Simulation summary

Calculations on MgHf4InN2 (space group P-6m2) with PET-OMat-S (machine-learned potential) yield a G_H of 67.88 GPa, a VRH Young's modulus of 171.0 GPa, a single-crystal elastic constant C11 of 232.5 GPa, a single-crystal elastic constant C12 of 71.14 GPa, a single-crystal elastic constant C13 of 67.45 GPa and a single-crystal elastic constant C33 of 193.8 GPa. With PET-MAD-S 1.6 (machine-learned potential), we obtain for Ta4SnC2As (space group P-6m2) a G_H of 79.02 GPa, a VRH Young's modulus of 205.1 GPa, a single-crystal elastic constant C11 of 259.4 GPa, a single-crystal elastic constant C12 of 95.10 GPa, a single-crystal elastic constant C13 of 140.1 GPa and a single-crystal elastic constant C33 of 259.9 GPa. With PET-MAD-S 1.6 (machine-learned potential), we obtain for ordered Sn0.5Ge0.25Si0.25 (space group I2_12_12_1) a G_H of 30.66 GPa, a VRH Young's modulus of 77.28 GPa, a Poisson's ratio (Voigt–Reuss–Hill average) of 0.260 and a Vickers hardness (empirical model) of 4.630 GPa. With SevenNet-l3i5 (machine-learned potential), we obtain for ordered Cd0.2Hg0.8S0.5Se0.5 (space group Cm) a G_H of 13.33 GPa, a VRH Young's modulus of 36.54 GPa and a Poisson's ratio (Voigt–Reuss–Hill average) of 0.371. With PET-OMat-S (machine-learned potential), we obtain for ordered In0.875Al0.125P0.125Sb0.875 (space group Pm) a G_H of 16.92 GPa, a VRH Young's modulus of 44.18 GPa and a Poisson's ratio (Voigt–Reuss–Hill average) of 0.305. With PET-OMat-S (machine-learned potential), we obtain for Hf3Ni2Zn9 (space group Immm) a G_H of 49.03 GPa, a VRH Young's modulus of 128.8 GPa, a Poisson's ratio (Voigt–Reuss–Hill average) of 0.313, a polycrystalline longitudinal sound velocity of 4.341 km s⁻¹, a transverse elastic wave velocity in the polycrystal of 2.263 km s⁻¹ and a Debye temperature (elastic) of 303.1 K. Calculations on Zr4TiZn (space group Cmmm) with MACE-MPA-0 (machine-learned potential) yield a G_H of 30.10 GPa, a VRH Young's modulus of 81.50 GPa, a Poisson's ratio (Voigt–Reuss–Hill average) of 0.354, a polycrystalline longitudinal sound velocity of 4.546 km s⁻¹, a transverse elastic wave velocity in the polycrystal of 2.161 km s⁻¹ and a Debye temperature (elastic) of 264.3 K. With PBEsol, we obtain for Mg2CuAs2O8 (space group P-1) a G_H of 37.85 GPa, a VRH Young's modulus of 96.75 GPa, a max. atomic spin moment m_s of 0.624 μ_B, a Poisson's ratio (Voigt–Reuss–Hill average) of 0.278, a polycrystalline longitudinal sound velocity of 5.454 km s⁻¹ and a transverse elastic wave velocity in the polycrystal of 3.024 km s⁻¹.